Formula	Symmetry	Method	Atomic volume [Å^3/atom]
CuH6PbTi	F-43m, no. 216	PET-OMat-S (machine-learned potential)	11.1